First-principles data

monoclinic Sc4S4TeSe in C2/m
functional: PBEsol
remark: doubtful
average high-frequency dielectric constant: 10.05
isotropically averaged refractive index n(λ → ∞): 3.171

rhombohedral Ga5AlP2As4 in R3
functional: PBEsol
remark: doubtful
average high-frequency dielectric constant: 11.46
isotropically averaged refractive index n(λ → ∞): 3.385

wurtzite GaP in P63mc
functional: r2SCAN+D3(BJ)-ATM
average high-frequency dielectric constant: 9.202
isotropically averaged refractive index n(λ → ∞): 3.033
observed: GaP (zincblende, F-43m): electronic permittivity = 9.11 (300 K, derived from refractive index data), refractive index = 3.36 (300 K)

alpha-RbN3 in I4/mcm
functional: LDA
average high-frequency dielectric constant: 2.590
isotropically averaged refractive index n(λ → ∞): 1.609
birefringence Δn (n_e − n_o): -0.209

orthorhombic ordered Ba0.75Sr0.25O2 in Imm2
functional: PBEsol
average high-frequency dielectric constant: 3.068
isotropically averaged refractive index n(λ → ∞): 1.752

tetragonal AgAlSnTe4 in I-4
functional: r²SCAN
remark: doubtful
average high-frequency dielectric constant: 9.334
isotropically averaged refractive index n(λ → ∞): 3.055

RbCa2TaO5 in Immm
functional: r2SCAN+D3(BJ)-ATM
average high-frequency dielectric constant: 3.749
isotropically averaged refractive index n(λ → ∞): 1.936

orthorhombic Ag3VS2Se2 in Cmm2
functional: r2SCAN+D3(BJ)
remark: doubtful
average high-frequency dielectric constant: 5.910
isotropically averaged refractive index n(λ → ∞): 2.431

orthorhombic CaSO2 in Aea2
functional: r²SCAN
average high-frequency dielectric constant: 3.949
isotropically averaged refractive index n(λ → ∞): 1.987

Sr2HfPtO6 in C2/m, +3% biaxial strain in the (001) plane, other dimensions held
functional: GAM
average high-frequency dielectric constant: 5.738
isotropically averaged refractive index n(λ → ∞): 2.395

zinc-blende CaO
functional: PBEsol
average high-frequency dielectric constant: 3.335
isotropically averaged refractive index n(λ → ∞): 1.826
birefringence Δn (n_e − n_o): 0.000
observed: CaO (lime, rock-salt, Fm-3m): refractive index = 1.846 (at 530 nm); CaO (rocksalt, Fm-3m): electronic permittivity = 3.33

tetragonal MgCdZn2S4 in I-4
functional: r²SCAN
average high-frequency dielectric constant: 4.972
isotropically averaged refractive index n(λ → ∞): 2.230
birefringence Δn (n_e − n_o): -0.006

orthorhombic Ca4NPSe in Cmcm
functional: r2SCAN+D4
average high-frequency dielectric constant: 6.370
isotropically averaged refractive index n(λ → ∞): 2.524

tetragonal In2SSe2 in I41md
functional: PBEsol
average high-frequency dielectric constant: 5.468
isotropically averaged refractive index n(λ → ∞): 2.338

rhombohedral RbKBaSrI6 in R3
functional: PBEsol
average high-frequency dielectric constant: 3.167
isotropically averaged refractive index n(λ → ∞): 1.780
birefringence Δn (n_e − n_o): -0.004

monoclinic Cu2ScAlCl8 in C2
functional: r²SCAN
average high-frequency dielectric constant: 3.152
isotropically averaged refractive index n(λ → ∞): 1.775